First-principles data

r2SCAN molecular dynamics gives one impact of a neutral 35 eV Ar atom on adsorbate-free Mo(110) (incident at 90° to the surface plane, undeflected path 0.87 and 0.84 Å from Mo atoms at the top and 2.1 Å below it, respectively, target temperature 0 K, depth increasing inward from the highest host atom) (remark: one trajectory, not a mean) a gain in potential energy (at 29.3 fs) of 14.16 eV, a gain in potential energy (at 38.1 fs) of 12.85 eV, a gain in potential energy (at 59.6 fs) of 9.78 eV, a gain in potential energy (at 69 fs) of 11.80 eV, a gain in potential energy (at 78.2 fs) of 14.48 eV and a gain in potential energy (at 96.6 fs) of 14.08 eV.
r2SCAN+rVV10 gives a polar orthorhombic Hf$_{0.5}$Zr$_{0.5}$O$_{2}$(001) thin film (space group Pca2_1) with molybdenum (001) top and bottom electrodes shorted together (single-domain ordered-alloy slab with 8 cation planes, bcc molybdenum strained to fit it, atomically abrupt interfaces, polarization measured from the cubic fluorite structure) (remark: the same calculation in HSE06 missed its lab check; the electrode is strained by up to 5.6%) an electron barrier (interface that the polarization points away from) of 1.49 eV, an electron barrier (interface that the polarization points toward) of 1.76 eV, a hole barrier (interface that the polarization points away from) of 3.12 eV and a hole barrier (interface that the polarization points toward) of 2.84 eV.
LAK on r2SCAN geometries predicts that an O atom (bonded to 1 Ga and 3 Zn; to 1 Ga and 2 Zn without the defect; 2.68 Å from the defect) at an O vacancy (charge +2; the missing O was bonded to 3 Ga; nearest metals Ga at 1.7 Å, Ga at 1.9 Å, Zn at 3.1 Å, Zn at 3.3 Å and Ga at 3.4 Å) in a-InGaZnO (In:Ga:Zn = 1:3:2) (remark: such values missed their lab check; a learned potential made the glass; includes a lasting rearrangement of the glass) has a quadrupole coupling C_Q of ¹⁷O of 3.51 MHz.
r2SCAN + SOC predicts that zirconium vanadium phosphide (ZrVP) (Pnma) (r2SCAN-optimized geometry with lattice parameters b < a < c) has a mean Fermi velocity of 3.31 ×10⁵ m/s.